Computed values

r²SCAN+rVV10 predicts that Ga₄Al₅Sb₉ (space group #156) has a ρ of 4.83 g/cm³, an energy relative to the most stable decomposition products of 0 meV per atom and an atomization energy per atom of 3.34 eV/atom.
DFT-r2SCAN predicts that CuZn₁₉SnGe₁₉N₄₀ (space group #1) has a ρ of 6.11 g/cm³ and an energy relative to the most stable decomposition products of 28 meV per atom.